{"compound": "B solute at the fcc Rh Σ5 (001) twist boundary", "system": "interstitial, 2.77 solute atoms/nm²", "method": "DFT-r2SCAN", "remark": "the solute changed the boundary's structure", "minimum B-Rh internuclear distance [Å]": 2.24, "Bader partial charge on the B solute [e]": 0.07, "additional expansion perpendicular to the boundary plane vs. the clean boundary [Å]": 0.10}